Calculated properties

| crystal | space group | theory | R(450 nm) [%] | R(550 nm) [%] | R(633 nm) [%] | R(650 nm) [%] |
|---|---|---|---|---|---|---|
| orthorhombic Pd5PtGa2 | #55 | r²SCAN | 62 | 65 | 62 | 62 |
| tetragonal ScTi2Ta | #123 | r²SCAN | 47 | 49 | 51 | 51 |
| tetragonal Pd5ZnSb | #123 | r²SCAN | 59 | 64 | 64 | 63 |
| Y2Ni4InSi3 | P-4m2 | r²SCAN | 43 | 45 | 49 | 48 |